First-principles data

formula	symmetry	system	functional	remark	result
decomposition of W(CH3)6* to W(CH2)(CH3)5* + H* over silicon-terminated tetragonal WSi2(112) with preadsorbed iodine (4.8 atoms/nm²)	-	1.24 nm² surface supercell	optB88-vdW//rev-vdW-DF2	the same calculation in rev-vdW-DF2 missed its lab check on clean surfaces' barriers; the surface itself rearranges; the layer rearranges into a higher form than its reference, and a lower one may exist; a lower path, on which other bonds change too, may exist; only an estimate, as no saddle converged	transition-state energy relative to the adsorbed reactant 2.46 eV; Ea,app (from the gas-phase reactant) 1.94 eV
elementary step CH3CH2CH3* + * → CH3CH2CH2* + H* on NiAl(100) with Al termination	-	-	RPBE//rev-vdW-DF2	-	Ea,app (from the gas-phase reactant) 1.27 eV
(100)-oriented molybdenum with 20.2 × 10¹⁴ chlorine atoms/cm² added to its bare surface	-	recoil ejection of Cl from the surface, 0.79 nm² slab at 0 K, Cl launched at 5.484 eV along the outward normal from 2.27 Å below the top atom, 1 bond to substrate Mo, single run	r²SCAN molecular dynamics	-	m(Cl) within the atomic spheres at t = 80.87 fs 0.14 Bohr magnetons; m(Cl) within the atomic spheres at t = 96.6 fs 0.21 Bohr magnetons; m(Cl) within the atomic spheres at t = 113.69 fs 0.27 Bohr magnetons; m(Cl) within the atomic spheres at t = 132.02 fs 0.34 Bohr magnetons; m(Cl) within the atomic spheres at t = 151.3 fs 0.39 Bohr magnetons
Si vacancy with added H near the interface of SiO2 on 4H-SiC(11-20)	-	2.3 Å from interface 1, 4H-SiC side	TASK	one site in one model; the same calculation in HSE06 missed its lab check	(-1/-2) charge transition level above the VBM of 4H-SiC 2.04 eV; (-2/-3) charge transition level above the VBM of 4H-SiC 2.76 eV
H loss from adsorbed CCCHCC to give CCCCC* and H* on the Al/Co termination of CoAl(110) after preadsorption of 3.3 I atoms nm⁻²	-	0.91 nm² surface supercell	rev-vdW-DF2	not checked against measurements	reaction energy with each species adsorbed separately 0.63 eV
a single Fe adatom on Ir(100)	-	-	transition-state theory on r²SCAN+rVV10	this method missed its lab check on barriers	rate constant k_hop(25 °C) per path, easiest direction 2e-06 s⁻¹; rate constant k_hop(100 °C) per path, easiest direction 0.0098 s⁻¹; rate constant k_hop(250 °C) per path, easiest direction 160 s⁻¹; rate constant k_hop(400 °C) per path, easiest direction 33000 s⁻¹
4H-SiC	P63mc	Cl on C's site next to Ti on Si's site, 4H polytype, charge 0, spin 1/2, on the quasi-cubic site of C and the quasi-cubic site of Si, about Cs symmetry, nucleus: Cl with 2 Si at 2.22 to 2.24 Å and 1 Ti at 2.41 Å, part of the defect, 2.41 Å from the atom with the most spin	r²SCAN on HSE06 geometries	the ground state is unsure	³⁵Cl quadrupole coupling constant 19.6 MHz; Voronoi atomic spin population ρ 0.032 electrons
hydrogen-terminated (100) surface of Si0.5Ge0.5 (2×1 reconstruction, one H per dimer atom)	-	reaction Si-H* + SiH2(NEt2)2 → Si-SiH2(NEt2)* + HNEt2 (ligand exchange on a hydrogen-ended surface), surface cell area 1.22 nm²	HSE06-D3(BJ)//r²SCAN+rVV10	not checked against measurements; a higher saddle may lie on the way; a lower path may exist; one random arrangement of the alloy; the by-product is still bonded; the saddle covers only part of the step	energy barrier of the reverse surface reaction, from adsorbed products 0.37 eV
a-InGaZnO (In:Ga:Zn = 2:1:3)	-	Zn atom (bonded to 5 O; to 4 O without the defect; 2.38 Å from the defect) at interstitial H (charge +1; as a hydroxyl; nearest metals Zn at 2.4 Å, Ga at 2.4 Å, In at 2.4 Å, Zn at 2.6 Å and In at 2.7 Å)	r2SCAN	such values missed their lab check; a learned potential made the glass; includes a lasting rearrangement of the glass	⁶⁷Zn quadrupolar coupling constant C_Q 25.2 MHz; asymmetry parameter η of the electric field gradient tensor 0.15
a-GaZnO (Ga:Zn = 2:1)	-	O atom (bonded to 3 Ga; 2.25 Å from the defect) at interstitial H (charge -1; as a hydroxyl; nearest metals Ga at 2.4 Å, Zn at 2.5 Å, Zn at 2.7 Å, Ga at 3.2 Å and Ga at 3.2 Å)	r2SCAN	such values missed their lab check; a learned potential made the glass; metals trap two of the electrons	C_Q(¹⁷O) 5.82 MHz; asymmetry parameter η of the electric field gradient tensor 0.31
(0001) surface of AlN with three fluorine atoms for every four outermost aluminum atoms	-	C atom (bonded to 3 H and Si) of intact adsorbed SiMe3Cl, θ = 1.00 nm⁻²	HSE06 ΔSCF on r²SCAN+rVV10 geometries	not checked against measurements; the slab has an unscreened polarization field; at best metastable, as a reacted form is lower; a bond of the surface opens	C 1s BE shift referenced to C attached to 3 H and one Si in chlorotrimethylsilane vapor 0.61 eV
Si-O scission by OH⁻(aq) in Si(OH)3-OSn(OH)3 (Sn silicate cluster)	-	plus 3 explicit H2O, etchant conc. 1 M, proceeding associatively	ωB97M-V/SMD//B3LYP-D4	this method missed its lab check; the change with temperature is unreliable; the metal has fewer neighbors than in many solids, so may react far more easily than its film; the metal may hold too few waters; forms with a further bridge, which can be much lower, were left out	maximum Gibbs energy rise from the reactants or any minimum to a later transition state at 80 °C 74.2 kJ mol⁻¹; decadic logarithm of the Eyring–Polanyi rate per bond in s⁻¹ at 80 °C with etchant at 1 mol dm⁻³ 1.9
Hf(NH)I3(a) → HfNI3(a) + H(a) on HfN(100)-Hf/N	-	-	rev-vdW-DF2	-	breaking N-H bond distance at the TS 1.55 angstrom; ν‡ (magnitude of the imaginary frequency, fixed slab) 1370 cm-1; net charge on the adsorbate at the saddle point (Bader partitioning) -1.41 e; zero-point energy correction to the forward activation energy -0.14 eV
zinc blende AlN with Si on 2.08% of the cation sites and C on 2.08% of the anion sites	-	stress-free, one quasi-random Al47SiCN47 cell	r2SCAN	not checked against measurements	total energy relative to the wurtzite structure 47.8 meV per formula unit
amorphous In-Ga-Zn oxide (In:Ga:Zn = 5:1:3)	-	H atom (neighbours Zn at 1.63 Å (which has 3 O), Zn at 1.77 Å (4 O); nearest O at 2.71 and 2.71 Å) at an O vacancy holding one H (charge 0; as H on metal; the missing O was bonded to 2 In and 2 Zn; nearest metals Zn at 2.0 Å, In at 2.1 Å, In at 2.1 Å, Zn at 3.2 Å and Zn at 3.5 Å)	HSE06 on r²SCAN geometries	a learned potential made the glass; it may ionize in a larger cell; this form is never the stable one in HSE06	atomic s spin population ρs in the PAW sphere 0.015 electrons
α-Al2O3	R-3c, No. 167	(Zr_Al–La_Al) defect complex, charge 0, spin 1/2, about C3 symmetry, nucleus: O with 3 Al at 1.81 to 1.94 Å and 1 La at 2.15 Å, 4.06 Å from the atom with the most spin, mean of 3 alike	r²SCAN on HSE06 geometries	in a test radical the isotropic part was over 25% off the all-electron value	¹⁷O A_iso -2.24 MHz; anisotropic part b of the ¹⁷O hyperfine interaction (A∥ = a_iso + 2b) -0.57 MHz
amorphous In-Ga oxide (In:Ga = 3:1)	-	O atom (bonded to 3 In at 2.10 to 2.17 Å), defect-free, quenched sample 7	r2SCAN	such values missed their lab check; a learned potential made the glass	C_Q(¹⁷O) 4.87 MHz; asymmetry parameter η of the electric field gradient tensor 0.40
a-InGaO (In:Ga = 2:1)	-	O atom (bonded to 3 In and 1 Ga; 2.91 Å from the defect) at interstitial H (charge -1; as H on metal; nearest metals Ga at 1.7 Å, In at 1.9 Å, Ga at 3.0 Å, In at 3.2 Å and In at 3.4 Å)	r2SCAN	not checked against measurements; a learned potential made the glass; the structure isn't a minimum in HSE06; usually not the lowest form at this charge; without the cell's charged background, about 0.2 eV higher per unit of positive charge; with the core hole its sign may differ	initial-state O 1s core-level binding energy shift relative to the O average in the defect-free film 0.19 eV; initial-state contribution to the O 1s binding energy shift, referenced to the same atom with no defect present -0.17 eV
interstitial C at the Σ5 (310)[001] symmetric tilt grain boundary in θ-CuAl2	-	1 solute atom per 0.91 nm²	PBEsol	not checked against measurements; on the faces it's nearly two separate defects; the fracture surfaces are metastable	Rice-Wang change in work of separation per solute atom, solute at its most stable site on either fracture surface (negative if embrittling) -0.50 eV
the gas-phase dissociative ionization e⁻ + SnH(NMe2)2 → SnH(NMe2) + NMe2⁺ (rearranged) + 2 e⁻	-	-	CCSD(T)//ωB97X-D3(BJ)	not checked against measurements	thermodynamic energy threshold E_thr at 0 K 6.74 eV
CH3CH(CH3)OH(ads) → CH3CH(CH2)OH(ads) + H(ads) on Ru(0001) at a Cl precoverage of 5.9 nm⁻²	-	1.02 nm² surface supercell	harmonic transition-state theory on rev-vdW-DF2	this method missed its lab check on clean surfaces' barriers; any barrier to entering the layer is left out; may be too fast, as any rise to the separated fragments isn't counted	log10 of the reactive sticking coefficient at 300 °C, neglecting site blocking by the layer -2.3
clean silicon (001) 2×1 surface under an equibiaxial in-plane strain of −3.0%	-	neutral Te atom on Si's site, surface cell area 2.22 nm²	r²SCAN+rVV10	this method missed its lab check; may include the trapping of the dopant's carrier	energy of the atom in the second layer relative to the ninth layer -1.49 eV; E(layer 3, between dimer rows) − E(layer 9) -0.71 eV; layer-9-to-layer-4 segregation energy, inter-row position, negative values favour segregation -0.52 eV; E(layer 6) − E(layer 9) -0.21 eV
the reaction Ni(PF3)4* → Ni(PF3)3* + PF3* on Ni/Si-terminated NiSi(111) precovered with 2.6 H per nm²	-	1.54 nm² cell	harmonic transition-state theory on RPBE//rev-vdW-DF2	may be too fast, as any rise to the separated fragments isn't counted	log10 of the reactive sticking coefficient at 300 °C, neglecting site blocking by the layer -17.7
hydroxylated (101) face of α-cristobalite SiO2 with 4.9 OH nm⁻² present as single silanols	-	band of the rock of CH3 bonded to O (6 modes per cell) at the reacting site after the step O-H* + Si(nPr)(OMe)3 → O-Si(OMe)3* + C3H8, 1.6 nm² supercell	PBEsol	not checked against measurements; the product may have lower forms; rough, from few k-points	IR intensity per cell summed over both in-plane directions 260 km/mol